Crystal, Symmetry, Method, Result
C17H11NO4, No. 2, r2SCAN+rVV10, hole mass 2° off [01−1] 2.1 m₀; hole eff. mass (4° from a) 16 m₀
RaMg2Sb2, No. 164, r2SCAN+rVV10, ab-plane hole mass 0.44 m₀; hole effective mass along c 0.79 m₀
YAgSn2S4, No. 10, r2SCAN meta-GGA, effective hole mass along the ab-plane normal 0.31 m₀; effective hole mass parallel to b 0.39 m₀; a-axis hole effective mass 0.59 m₀
MoSe6ICl6, No. 2, r2SCAN+U+rVV10, hole mass 16° off [10−1] 0.96 m₀; hole mass 13° off [101] 2.8 m₀; effective mass of holes at 17° to the b-axis 5.5 m₀
Ba2TeS4, No. 11, r2SCAN+rVV10, hole mass 5° off [101] 0.66 m₀; hole mass 19° off [10−1] 5.0 m₀; effective hole mass parallel to b 10 m₀
ZrSnCl6, P-31c, r2SCAN+rVV10, ab-plane hole mass 4.0 m₀; hole effective mass along c 3.0 m₀
Na4Mn2O5, Fddd, r2SCAN+U, a-axis hole effective mass 4.4 m₀; effective hole mass parallel to b 6.8 m₀
LiHoP4O12, No. 15, r2SCAN meta-GGA, hole effective mass along c 13 m₀; effective mass of holes normal to the (100) plane 21 m₀; effective hole mass parallel to b 26 m₀